First-principles data

- double perovskite NbScCa2O6: DFT (r2SCAN) maximum phonon wavenumber 793 cm⁻¹, phonon band center 339 cm⁻¹, Debye characteristic temperature from the first moment of the phonon spectrum 651 K, largest phonon band gap 158 cm⁻¹, zero-point energy 63.1 meV atom⁻¹, constant-volume specific heat (Cv, 298 K) 0.625 kJ/(kg K)
- scandium indium sulfide Sc3InS6 [R3], conduction electrons: r2SCAN with spin–orbit coupling absolute Seebeck coefficient S(T = 600 K) at doping level N = 1e+18 cm⁻³ -698 uV/K, absolute Seebeck coefficient S(T = 600 K) at doping level N = 1e+19 cm⁻³ -500 uV/K, absolute Seebeck coefficient S(T = 600 K) at doping level N = 1e+20 cm⁻³ -303 uV/K, absolute Seebeck coefficient S(T = 600 K) at doping level N = 1e+21 cm⁻³ -117 uV/K
- ZnCu2SiSe3S [Cm], 300 K: DFT (r2SCAN) wavenumber below which vibrational modes carry 50% of the heat current 31 cm⁻¹, wavenumber below which vibrational modes carry 90% of the heat current 61 cm⁻¹
- CdCsPO4 [P21]: DFT (r2SCAN) maximum e_31,f 0.28 C/m2, max. energy harvesting FoM 1.2 GPa
- mercury aluminum telluride HgAl2Te4 [I-4]: r2SCAN and r2SCAN+rVV10 (remark: signs depend on the cell's orientation) electro-optical coefficient r41 -6.42 pm/V, electro-optical coefficient r63 -5.43 pm/V, electro-optical coefficient r51 0.92 pm/V, electro-optical coefficient r13 0.68 pm/V
- barium titanium oxide BaTi2O5 [C2], conduction electrons: r2SCAN with spin–orbit coupling absolute Seebeck coefficient S(T = 600 K) at doping level N = 1e+18 cm⁻³ -621 uV/K, absolute Seebeck coefficient S(T = 600 K) at doping level N = 1e+19 cm⁻³ -424 uV/K, absolute Seebeck coefficient S(T = 600 K) at doping level N = 1e+20 cm⁻³ -231 uV/K, absolute Seebeck coefficient S(T = 600 K) at doping level N = 1e+21 cm⁻³ -78 uV/K
- AlScCO [R-3m]: DFT (r2SCAN) maximum phonon wavenumber 786 cm⁻¹, maximum ω_LO(Γ) 785 cm⁻¹, phonon band center 420 cm⁻¹, Debye characteristic temperature from the first moment of the phonon spectrum 806 K, largest phonon band gap 0 cm⁻¹, zero-point energy 78.1 meV atom⁻¹
- Fe2OF3 [Amm2]: r2SCAN+U and HSE06 maximum e_33 over all directions 0.74 C/m2, maximum longitudinal piezoelectric strain constant 10.1 pC/N, maximum shear piezoelectric coefficient d 23.0 pC/N, unsigned hydrostatic piezo coefficient d_h 0.1 pC/N, maximum longitudinal piezoelectric voltage coefficient g_33* 78.0 mV m/N, maximum thickness-mode electromechanical coupling coefficient k_t² 2.2 %
- CsGa3 [I-4m2]: DFT (r2SCAN) electronic contribution to the dielectric constant 28.1, lattice contribution to the static dielectric constant 3.15, index of refraction 5.30, birefringence Δn 0.982, sub-bandgap reflectance 0.466, electronic polarizability 22.4 Å³ per formula unit
- koettigite (Zn3(AsO4)2·8H2O): r2SCAN+rVV10 percent a-axis strain at 1% volumetric strain 0.26, percent change in lattice parameter b per 1% change in volume 0.60, percentage change in lattice constant c for a volume change of 1% 0.17
- AgZn3(CO3)4 [C2], at 300 K: DFT (r2SCAN) median mean free path of heat carriers 20 nm, median v_g (heat carriers) 2.8 km/s, median phonon scattering time for heat-carrying modes 5.7 ps
- CaFe4O6 [Cmcm]: r2SCAN+U maximum phonon wavenumber 679 cm⁻¹, phonon band center 316 cm⁻¹, Debye characteristic temperature from the first moment of the phonon spectrum 606 K, largest phonon band gap 0 cm⁻¹, zero-point energy 58.7 meV atom⁻¹, constant-volume specific heat (Cv, 298 K) 0.620 kJ/(kg K)
- calcium magnesium phosphide CaMg5P4 [P-3m1], 600 K: DFT (r2SCAN) lattice thermal conductivity 1.6 W/m-K, lattice thermal conductivity without isotope scattering 1.6 W/m-K, lattice thermal conductivity at a grain size of 100 nm 1.4 W/m-K, lattice contribution to the thermal diffusivity 0.80 mm²/s, C_V 1.96 MJ/(m³ K), heat-capacity-weighted anharmonic linewidth-to-frequency ratio in percent 7.1
- strontium calcium tin selenide Sr2CaSnSe4 [P2/m], conduction electrons: r2SCAN with spin–orbit coupling absolute Seebeck coefficient S(T = 600 K) at doping level N = 1e+18 cm⁻³ -616 uV/K, absolute Seebeck coefficient S(T = 600 K) at doping level N = 1e+19 cm⁻³ -419 uV/K, absolute Seebeck coefficient S(T = 600 K) at doping level N = 1e+20 cm⁻³ -232 uV/K, absolute Seebeck coefficient S(T = 600 K) at doping level N = 1e+21 cm⁻³ -82 uV/K
- CuMn(PO4)2 [P21/m], at 600 K: r2SCAN+U frequency at 50% cumulative lattice thermal conductivity for 100 nm grains 87 cm⁻¹, frequency at 90% cumulative lattice thermal conductivity for 100 nm grains 362 cm⁻¹
- RbYSe2O6 [Pnma], 300 K: DFT (r2SCAN) lattice thermal conductivity κ_L in the a direction 0.71 W/m-K, lattice contribution to the b-axis thermal conductivity 1.8 W/m-K, κ_ph ∥ c 0.94 W/m-K